Computed values

We ran hybrid DFT (HSE06) on Pt replacing Co (Pt_Co) in VIrCo (P6₃/mmc) (sublattice concentration 1/12) and found that its density of states within about 0.4 eV of the Fermi level is 0.476 states/eV per atom. We ran r2SCAN+SOC on Ni₉Ge₂As (P4/mmm) (remark: doubtful: the average over energy may be far from the value at the Fermi level itself, and can even change the other way) and found that its density of states within about 0.4 eV of the Fermi level is 0.642 states/eV per atom. When a neutral vacancy on the Ca sublattice (V_Ca) in CaLaGaSi (Amm2) (28 atoms per supercell) is calculated with r2SCAN+D3(BJ)-ATM, the density of states within about 0.4 eV of the Fermi level is 0.480 states/eV per atom. When Y4AsPSe2 (P2/m) is calculated with DFT (PBEsol), the density of states within about 0.4 eV of the Fermi level is 0.312 states/eV per atom. We ran DFT (PBEsol) on a neutral vacancy on the Nb sublattice (V_Nb) (site 3 of 5) in TaNb₅As₂P₄ (Cm) (36 atoms per supercell) and found that its density of states within about 0.4 eV of the Fermi level is 0.430 states/eV per atom. We ran r2SCAN+SOC on Rh₆Al₂B (Fm3̄m) and found that its density of states within about 0.4 eV of the Fermi level is 0.699 states/eV per atom. We ran DFT (r2SCAN) on a neutral vacancy on the Pt sublattice (V_Pt) (12-fold site) in Pt₅SnSb (P4/mmm) (28 atoms per supercell) and found that its density of states within about 0.4 eV of the Fermi level is 0.325 states/eV per atom. When Zr₄Ta₂Si₃C₂ (C2) is calculated with BEEF-vdW, the density of states within about 0.4 eV of the Fermi level is 0.434 states/eV per atom and the energy of mixing from Zr4Ta2C5 and Zr4Ta2Si5 in the C2/m structure is 191.5 meV/atom. We ran hybrid DFT (HSE06) on Ag₂SnBiTe₄ (P2/m) and found that its density of states within about 0.4 eV of the Fermi level is 0.215 states/eV per atom. When a neutral vacancy on the Mg sublattice (V_Mg) (site 5 of 5) in Mg₁₄GaSn (P4/mmm) (32 atoms per supercell) is calculated with DFT (r2SCAN), the density of states within about 0.4 eV of the Fermi level is 0.381 states/eV per atom. We ran SG4 on Pd₃Sn₄ (C2/m) and found that its density of states within about 0.4 eV of the Fermi level is 0.358 states/eV per atom. We ran DFT (PBEsol) on Cd replacing Pd (Cd_Pd) (11-fold site) in Pd₂Si (P31m) (sublattice concentration 1/18) and found that its density of states within about 0.4 eV of the Fermi level is 0.160 states/eV per atom.